DFT results

We ran rev-vdW-DF2 on r²SCAN+rVV10 geometries on one H2 molecule in a-Y$_{2}$O$_{3}$ (lowest-energy solute site in one amorphous cell, centred 2.44 Å from the nearest atom of the solute-free host, minimum solute–host separation r(H–O) = 2.10 Å) (remark: not checked against measurements; a learned potential made the glass; for the intact gas, which may also react with the glass) and found that its solution energy (from the free gas, negative if bound) is 0.00 eV.

When a Ga atom (bonded to 4 O; 3.86 Å from the defect) at an O vacancy (charge 0; the missing O was bonded to 3 Ga; nearest metals Ga at 1.9 Å, Ga at 2.2 Å, Ga at 2.4 Å, Ga at 2.6 Å and Ga at 3.9 Å) in amorphous In-Ga oxide (In:Ga = 1:5) is calculated with LAK on r²SCAN geometries (remark: such values missed their lab check; a learned potential made the glass), the quadrupole coupling C_Q of ⁷¹Ga is 21.0 MHz.

We ran r²SCAN+rVV10 on a C atom (bonded to 3 H and C; one of 3 alike) of intact adsorbed GaEt3 on uncovered (110) face of tungsten (surface coverage 0.88 nm⁻²) (remark: at best metastable, as a reacted form is lower) and found that its shortest bond length C-H is 1.09 Å, its longest bond length C-H is 1.10 Å, its bond length C-C is 1.52 Å and its height above the adsorbate-free surface's top heavy atom is 3.4 Å.

When Al$_{\mathrm{i}}$ in ZrSiO$_{4}$ in #141 (in the lowest-lying minimum on its diffusion path) is calculated with DFT-PBEsol (remark: not checked against measurements), the lowest principal value of the elastic dipole (positive if it expands the crystal) (charge +3, Fermi level at the valence band top) is 6.5 eV, the middle principal value of the elastic dipole (positive if it expands the crystal) (charge +3, Fermi level at the valence band top) is 11.1 eV and the highest principal value of the elastic dipole (positive if it expands the crystal) (charge +3, Fermi level at the valence band top) is 17.4 eV.

When a surface Al atom (bonded to 3 N and F; 1.8 Å below the adsorbate-free surface's top heavy atom; one of 2 alike) beside intact adsorbed EtOH on (0001)-oriented AlN with three-quarters of a monolayer of fluorine atoms, referenced to the topmost aluminum layer (surface coverage 1.00 nm⁻²) is calculated with r²SCAN ΔSCF on r²SCAN+rVV10 geometries (remark: its lab check passed, but had no case like this; the slab has an unscreened polarization field; the slab's own field lowers the top's lines by roughly 0.55 eV against the substrate's; its calibration, in a metal, may not carry over; a bond of the surface opens), the core-level Al 2p3/2 binding energy (from the vacuum level of the adsorbate-free surface, calibrated to one measured line) is 81.04 eV.

When the V$_{\mathrm{O}}$–V$_{\mathrm{O}}$ center in low quartz (SiO$_{2}$) (N↑ − N↓ equivalent to 1 μB at q = +3 and 0 μB at q = +2, higher-lying local minimum at q = +2) is calculated with DFT-HSE06 (remark: one charge is never the lowest (negative U); an unsure charge correction; such values missed their lab check), the relaxation energy (charge +3, from the geometry of charge +2) is 1.83 eV and the relaxation energy (charge +2, from the geometry of charge +3) is 2.76 eV.

We ran DFT-r2SCAN on TaN in P-62m (ε-phase structure, in tension along [2-1-10], other stresses relaxed) and found that its transverse strain (along [0001], at 1% tensile strain) is -0.2 %, its transverse strain (along [0001], at 2.5% tensile strain) is -0.4 %, its transverse strain (along [0001], at 5% tensile strain) is -0.7 %, its transverse strain (along [0001], at 7.5% tensile strain) is -1.0 %, its transverse strain (along [0001], at 10% tensile strain) is -1.3 % and its transverse strain (along [0001], at 12.5% tensile strain) is -1.5 %.

We ran DFT-HSE06 on the P$_{\mathrm{Ge}}$–Sb$_{\mathrm{Si}}$ center in zinc-blende SiGe (an ordered alloy, charge +1, spin 1/2, about C3v symmetry, nucleus: Ge with 3 Si at 2.38 to 2.39 Å and 1 Sb at 2.61 Å, 4.43 Å from the atom with the most spin, mean of 3 alike) (remark: the isotropic part lacks core polarization) and found that its principal ⁷³Ge hyperfine value (smallest in size) is -0.52 MHz, its principal ⁷³Ge hyperfine value (middle in size) is -0.81 MHz and its principal ⁷³Ge hyperfine value (largest in size) is -5.85 MHz.

We ran r²SCAN+rVV10//rev-vdW-DF2 on the reaction Br2* → 2 Br* on Al-terminated γ-TiAl(110) (remark: the same calculation in rev-vdW-DF2 missed its lab check; no saddle, as the path falls straight to the products; the slab's lower magnetic state isn't used; a reactant or product has no intact minimum) and found that its energy of the proposed path's top relative to the gas-phase reactant is -1.63 eV.

When cleavage on the (11-20) plane of Ti in #194 (interlayer spacing 1.47 Å at the cleavage plane) is calculated with DFT-r2SCAN (remark: in r2SCAN the structure is unstable, or nearly so, even before it's strained), the density of broken bonds is 50.9 per nm² and the longitudinal elastic stiffness along the plane's normal is 190 GPa.

We ran PW6B95-D3(BJ)//ωB97X-D3(BJ) on the gas-phase insertion WH2Cp2 + SiF2 → WH(SiHF2)Cp2 (remark: the same calculation in ωB97M-V missed its lab check on activation energies) and found that its activation enthalpy at 298 K (from separated reactants, singlet path) is 78.0 kJ/mol.

When the Li$_{\mathrm{Zn}}$–Li$_{\mathrm{Zn}}$ center in InGaZnO$_{4}$ in #10 (ordered cation arrangement, net magnetization 1 μB (q = +1), 0 μB (q = 0)) is calculated with HSE06 + one-dimensional multiphonon theory (remark: the carrier changes its orbital on the way; from an extrapolated curve; such values missed their lab check badly, and real capture can be far faster), the direct multiphonon capture cross-section at 300 K (hole capture at charge 0) is 6.1e-18 cm², the direct multiphonon capture cross-section at 150 K (hole capture at charge 0) is 4.2e-19 cm², the direct multiphonon capture cross-section at 450 K (hole capture at charge 0) is 1.8e-17 cm², the direct multiphonon capture coefficient at 300 K (hole capture at charge 0) is 5e-11 cm³/s and the activation energy of the capture cross-section near 300 K (hole capture at charge 0) is 0.08 eV.

We ran rev-vdW-DF2 on the reaction Ru(EtCp)2* → Ru(EtCp)* + (EtCp)* on Al-terminated RuAl(100) precovered with 4.3 C2H5 per nm² (1.61 nm² cell) (remark: this method missed its lab check on clean surfaces' barriers; the saddle has no imaginary mode on a rigid slab; DFT didn't follow the whole path) and found that its activation barrier from the adsorbed reactant is 2.66 eV and its energy of the transition state relative to the gas-phase reactant is 2.06 eV.

When an O atom (bonded to 2 In and 2 Ga at 1.89 to 2.42 Å) in non-crystalline In–Ga–Zn oxide with [In]:[Ga]:[Zn] = 2:3:1 (non-defective cell, melt-quench realization 5) is calculated with r²SCAN with semicore states (remark: such values missed their lab check; a learned potential made the glass), the quadrupole coupling C_Q of ¹⁷O is -3.66 MHz.

When Mo$_{\mathrm{Ti}}$ in rutile TiO$_{2}$ (spin state with total moment 1 μB for defect charge +1 and 2 μB for defect charge 0) is calculated with HISS (remark: depends on the cell's size; from an extrapolated curve; such barriers missed their lab check, and real ones can be far lower), the classical capture barrier from the configuration-coordinate curves (electron capture at charge +1) is 0.02 eV.

When the Ga$_{\mathrm{In}}$–F$_{\mathrm{i}}$ center in bixbyite In$_{2}$O$_{3}$ in #206 (charge 0, spin 1/2, on the In site with 6 O at a mean 2.18 Å, about C1 symmetry, nucleus: In with 6 O at 2.13 to 2.24 Å, 4.47 Å from the atom with the most spin) is calculated with PBEsol on HSE06 geometries (remark: the isotropic part lacks core polarization), the isotropic ¹¹⁵In hyperfine coupling a is -36.3 MHz and the axial ¹¹⁵In hyperfine coupling b (A∥ = a + 2b) is 4.11 MHz.